| Formula | Symmetry | Case | Method | Remark | Result | observed |
|---|---|---|---|---|---|---|
| CdSn2I6 | C2/m | - | r2SCAN+rVV10 | - | formation energy -0.58 eV per atom | - |
| ZnBeS2 | Cm | bands: hse06, direction: fastest, kelvin: 300, field: 100, length: 50 | ensemble Monte Carlo (on r2SCAN's valleys corrected by HSE06) | - | maximum electron drift velocity 1.56 10⁷ cm/s; applied field needed to bring electrons to 90% of their highest drift velocity 170 kV/cm; relative decrease in electron velocity between the peak-velocity field and twice that field 17 %; v_drift (electrons, F = 100 kV/cm) 1.13 10⁷ cm/s; mean electron energy ⟨E⟩ (F = 100 kV/cm) 0.068 eV; average electron velocity over the first 50 nm at 100 kV/cm 1.07 10⁷ cm/s | - |
| Sc2TiB4N | R-3m | - | a learned potential, at 300 K with vibrations, on a structure that the potential relaxed and DFT didn't | - | volume at room temperature from a machine-learned potential including vibrational effects 9.80 Å³/atom | - |
| Cu2InBSe4 | I-4 | - | hybrid DFT (HSE06) | - | calculated bandgap energy 1.72 eV | - |
| Ag3VS4 | P-43m | - | hybrid DFT (HSE06) | - | calculated direct gap Eg^dir 1.97 eV | - |
| TaO2 | Pca21 | - | r2SCAN, from the Fermi surface | - | average plasma frequency 1.02 eV | - |
| K3Zn7TlSn6Sb10 | R3c | temperature: 300 | DFT (r2SCAN) | - | r2SCAN BTE lattice thermal conductivity along c at room temperature 0.31 W/mK | - |
| InZrSe3 | R-3 | - | r2SCAN, without spin-orbit coupling, averaged at 300 K, over all directions | - | average hole effective mass 0.72 mₑ | - |
| Au2SnSb | P4/mmm | - | DFT (r2SCAN) | - | magnetic moment 0.00 μB/atom | - |
| Hf3C2N | P-3m1 | spin-orbit: if heavy | the Boltzmann equation for a metal (on r2SCAN's electron-phonon coupling, with PBEsol's spin-orbit correction) | - | intrinsic (phonon-limited) resistivity ρ at room temperature 10.44 μΩ-cm; phonon-limited resistivity at room temperature along the most conductive direction (r2SCAN, with any spin-orbit correction) 8.92 μΩ-cm; r2SCAN electrical resistivity anisotropy ratio (max/min, including any SOC correction) 1.78; electron MFP at room temperature (r²SCAN, incl. SOC correction if any) 16.0 nm; electron Drude lifetime τD at room temperature from r2SCAN, with spin–orbit correction if any 15.8 fs; electrical resistivity of a square nanowire 8 nm wide at room temperature (r2SCAN, with any SOC correction) 26.2 μΩ-cm | - |
| ErHg2In | Fm-3m | - | DFT (r2SCAN) | - | crystal density 12.23 g cm⁻³; density of states at the Fermi level 0.217 per eV per atom | - |
| Zr4N5 | I4/m | - | DFT (r2SCAN) | - | V/N 13.1 Å³/atom | - |
| SnMoO4 | P21/c | - | DFT (r2SCAN) | - | V/N 11.6 Å³/atom | - |
| La2Gd2Cu2MnO10 | P21/c | - | r2SCAN+U | without LO-TO splitting | highest phonon wavenumber at q = 0 (without LO–TO splitting) 673 cm-1 | - |
| LaCrS3 | Pnma | - | DFT (r2SCAN) | - | crystal density 4.64 g cm⁻³; energy relative to competing phases 29 meV atom⁻¹; cohesion energy 5.02 eV per atom | LaCrS3 (monoclinic, P21/c): density = 4.22 g/cm³ (single crystal, X-ray density) |
| Li5Ti8O16 | P-42m | - | DFT (r2SCAN) | the magnetic order is undecided | magnetic moment 0.03 μB/atom | - |
| Li2CoSi3 | P63/mmc | spin-orbit: if heavy | isotropic Eliashberg theory in r2SCAN | - | r2SCAN-based isotropic Migdal–Eliashberg critical temperature corrected for spin-orbit interaction where applicable 0.4 K | - |
| Ti5GeN4 | P63/mmc | (10-13) surface | DFT (r2SCAN) | - | E_surf 2.10 J m⁻² | - |
| Gd2AsO2 | P-1 | - | DFT (r2SCAN) | - | magnetic moment 0.00 μB/atom | - |
| AcNbO4 | I41/a | - | DFT (r2SCAN) | - | bulk modulus K 111 GPa | - |
| CuNi3O4 | P4122 | - | r2SCAN+U+rVV10 | - | formation energy -1.09 eV per atom | - |
| BaTeF | Cmce | - | DFT (r2SCAN) | - | crystal density 5.42 g cm⁻³; cohesion energy 4.48 eV per atom | - |
| YSc2Zr2N5 | R-3m | spin-orbit: if heavy | DFT (r2SCAN) | - | logarithmic average phonon frequency ω_log 33.5 meV; clean-limit London penetration depth (r2SCAN, with any spin-orbit correction) 52 nm; clean-limit coherence length (r2SCAN, with any SOC correction) 286 nm; spread of the SC gap Δ(k) over the FS (r2SCAN, incl. any SOC correction) 113 %; product λ⟨ω²⟩ of EPC constant and mean square phonon frequency in r2SCAN, with any SOC correction 849 meV² | - |
| Ti2VO6 | P42/mnm | - | Meep, on r2SCAN+U with the gap of HSE06 | - | polarization extinction ratio (PER) of the wire grid at 248 nm 36.6 dB; pass-axis transmittance of the wire grid at 248 nm 38 % | - |
| Pd5Ag3Au4 | Pmm2 | - | the Boltzmann equation for a metal (r2SCAN, scaled by Ziman's formula, with PBEsol's spin-orbit correction) | - | ρph(77 K) from Ziman's formula (r2SCAN, with any SOC correction) 0.74 μΩ-cm | - |
| Cu(CO)(BF4) | R3m | - | DFT (r2SCAN) | - | crystal density 2.18 g cm⁻³; energy relative to competing phases 59 meV atom⁻¹; cohesion energy 5.06 eV per atom | - |
| Ba2PtTe | Fm-3m | - | hybrid DFT (HSE06) | - | calculated bandgap energy 1.49 eV | - |
| CaMg4SnBi2 | P63/mmc | - | hybrid DFT (HSE06) | - | magnetic moment 0.00 μB/atom | - |
| LiBe2GaSe4 | I-4 | temperature: 300 | Boltzmann equation in the hybrid HSE06 | - | mean phonon thermal conductivity at room temperature from Boltzmann transport with the HSE06 hybrid functional 19.70 W/mK; κL along the lowest-κ direction at room temperature (HSE06, BTE) 18.05 W/mK; ratio of maximum to minimum directional lattice thermal conductivity at room temperature from the Boltzmann transport equation with HSE06 1.14; average phonon linewidth-to-frequency ratio at room temperature from the Boltzmann transport equation with HSE06 0.68 %; fractional contribution of the wave-like channel to κph at room temperature (BTE, HSE06 force constants) 0.32 % | - |
| Ac4GeS3 | I4/mmm | - | DFT (r2SCAN) | - | width of the photon-energy interval showing hyperbolic behaviour 0.00 eV; chroma C* 9; CIE 1976 lightness (L*) 57; a* (CIE 1976 L*a*b*) 2; b* color value (+ yellow, − blue) 9; smallest principal plasma frequency ħω_p 3.68 eV | - |
| PrCuO2 | R-3m | - | r2SCANh | 4f levels left out | calculated bandgap energy 3.52 eV | - |
| CuHg2GaS4 | I-4 | - | DFT (r2SCAN) | - | G 24 GPa; Young modulus 65 GPa | - |